When zinc blende cadmium sulfide ([001], [110] shear strain component = +6.75%) is calculated with r²SCAN, the E_strained − E_unstrained is 9.326 meV atom⁻¹ and the shear stress is 1.750 GPa. We ran vdW-DF3-opt2 on Hg2Zn4S3Se3 (P3m1) ([0001] axis strained uniaxially by -2%) and found that its E_strained − E_unstrained is 2.760 meV atom⁻¹ and its uniaxial stress (+ tensile, − compressive) is -1.717 GPa.